DFT results

MACE-MPA-0 (machine-learned potential) predicts that BaCu2 (space group P6/mmm) has a bulk elastic modulus of 36 GPa.
rVV10 predicts that TiMo3S6Te2 (space group P3m1) has a bulk elastic modulus of 52 GPa.
PET-OMat-S (machine-learned potential) gives BaCaZnMg (space group F-43m) a bulk elastic modulus of 20 GPa.
rVV10 predicts that Mo3S4SeTe (space group Cm) has a bulk elastic modulus of 51 GPa.
MACE-MPA-0 (machine-learned potential) predicts that Sc6Cr2InS3 (space group C2/m) (remark: not the ground state) has a bulk elastic modulus of 61 GPa.
PET-OMat-S+D3(BJ) (machine-learned potential) predicts that Ca2HgO3 (space group R-3m) has a bulk elastic modulus of 87 GPa.
HSE gives WRu2Ni (space group P4/mmm) a bulk elastic modulus of 326 GPa.
MACE-MPA-0 (machine-learned potential) gives HfAg5 (space group P4/mmm) a bulk elastic modulus of 87 GPa.